Calculated properties

Q: What does PET-OMat-S (machine-learned potential) give for a (100) slab of GeSi (Imm2) (3.9 Å film with H-terminated surfaces)?
A: The surface formation energy with respect to the bulk and H2 molecules is 0.155 J m-2.